First-principles data

InBr3 (indium(III) bromide) (R-3), Sn_{In} center
functional: r2SCAN+rVV10 with HSE06 band edges
E_ZPL (hole capture, initial charge 0): 2.14 eV
relaxation energy for hole capture in charge state 0: 0.70 eV
mean energy of the phonons coupled to hole capture by a centre of charge 0: 17 meV
lower bound to the Huang-Rhys S factor for hole capture at a centre in charge state 0: 40.8
classical hole capture barrier (q = 0): 0.74 eV
PL peak position for radiative hole capture by the 0 charge state: 1.44 eV

F2 Ir1 O1 (Pca21)
functional: r2SCAN+rVV10
E_exf per unit area: 20.5 meV/Å^2
E_exf: 31 meV atom⁻¹
exfoliation energy for a more favorable stacking order: 20.9 meV/Å^2
density of states D(EF) of the free-standing layer: 0.36 per eV per atom
work function W of the 2D sheet: 8.66 eV

Ga2 Li3(01-12) (R-3m), outermost layer half a plane of Li, subsurface Li and Ga
functional: r2SCAN
displacement of surface lithium atoms away from the middle of the slab: -0.20 Å

Ba7Al13 (P-3m1), (10-11) surface, ending in Al over Al and Ba and, on the other side, ending in Al over Ba
functional: r2SCAN
surface energy averaged over both terminations: 0.65 J m⁻²
isotropic part of the mean tensile surface stress: 0.1 N/m

Pt2 Te3 (R-3m), V_{Pt} (q = 0) center, 6c site (0, 0, 0.15), under Pt-rich conditions
functional: r2SCAN+rVV10
formation energy of the unrelaxed defect: 2.42 eV
change in total magnetic moment: 0.0 Bohr magnetons

Ag3NbSe2S2 (Cmm2), (010) surface, ending in half a plane of Ag over S
functional: r2SCAN+rVV10
displacement of surface silver atoms away from the middle of the slab: -0.65 Å

monoclinic zirconia (P21/c), F_{i}–C_{O} complex
functional: r2SCAN
remark: C_O–F_i(+4) can rearrange into a lower defect; C_O–F_i(+3) can rearrange into a lower defect; C_O–F_i can rearrange into a lower defect
(+4/+3) defect level above the top of the valence band: 1.30 eV

KErO2 (R-3m), interstitial Er
functional: r2SCAN with HSE06 band edges
remark: further charges may be stable
E_ZPL (hole capture, initial charge +2): 4.24 eV
relaxation energy for hole capture in charge state +2: 1.25 eV
mean energy of the phonons coupled to hole capture by a centre of charge +2: 46 meV
lower bound to the Huang-Rhys S factor for hole capture at a centre in charge state +2: 27.0
classical hole capture barrier (q = +2): 1.80 eV
PL peak position for radiative hole capture by the +2 charge state: 3.00 eV

beta-Ga2O3 (C2/m), C on O's site next to Fe on Ga's site
functional: PBE0
binding energy (energy released on pairing) for (C_{O}–Fe_{Ga}) (q = +3) from C_{O} (q = +3) + Fe_{Ga} (q = 0): 0.63 eV
binding energy (energy released on pairing) for (C_{O}–Fe_{Ga}) (q = +1) from C_{O} (q = +1) + Fe_{Ga} (q = 0): 0.62 eV
binding energy (energy released on pairing) for (C_{O}–Fe_{Ga}) (q = 0) from C_{O} (q = 0) + Fe_{Ga} (q = 0): -0.17 eV
binding energy (energy released on pairing) for (C_{O}–Fe_{Ga}) (q = -1) from C_{O} (q = -1) + Fe_{Ga} (q = 0): 0.10 eV
binding energy (energy released on pairing) for (C_{O}–Fe_{Ga}) (q = -2) from C_{O} (q = -1) + Fe_{Ga} (q = -1): -0.27 eV

Cd1 Mg2 Se2 Te1 (Cmc21), selenium interstitial migration, path: the easiest
functional: r2SCAN+rVV10 on a learned potential's paths
barrier height for migration: 0.47 eV

Co1 Pd5(001) (Cmmm), outermost layer CoPd2, subsurface 3 Pd
functional: r2SCAN
work function: 4.84 eV

Cu6 Se8 Sn1 W1(100) (F-43m), outermost layer half a plane of Cu2Sn, subsurface 4 Se
functional: r2SCAN
surface energy averaged over both terminations: 0.49 J m⁻²
isotropic part of the mean tensile surface stress: 0.4 N/m

Ni1 P1 Zr2(100) (P21/m), outermost layer P, subsurface Zr
functional: r2SCAN
scalar surface stress ½ Tr f (positive if tensile): 0.0 N/m

As4 Cu6 Hg3 S12 (R3), La_{Hg} center, growth conditions giving the lowest defect formation energy
functional: r2SCAN with HSE06 band edges
E_f(q = +1, EF = E_VBM): 1.11 eV
E_f(q = 0, EF = E_VBM): 2.24 eV
E_f(q = -1, EF = E_VBM): 3.12 eV

rutile GeO2 (P42/mnm), Sb on Ge's site next to a vacancy of Ge
functional: PBE0
remark: the host may rearrange around Sb_Ge–v_Ge(0)
(0/-2) defect level above the top of the valence band: 1.87 eV

matlockite-type bismuth oxychloride, H_{i} center
functional: r2SCAN+rVV10 with HSE06 band edges
(+1/-1) defect level above the top of the valence band: 3.29 eV
(+1/-1) defect level below the bottom of the conduction band: 0.29 eV